Computed values

## a-InGaZnO₄ (low density, 4.75 g/cc), Ga atom (bonded to 4 O at 1.81 to 1.88 Å) (the lower in coupling of 2 such), melt-quench model no. 1, without defects
DFT-r2SCAN results
remark: such values missed their lab check; a learned potential made the glass
gallium-71 quadrupolar coupling C_Q: -17.5 MHz
ηQ: 0.81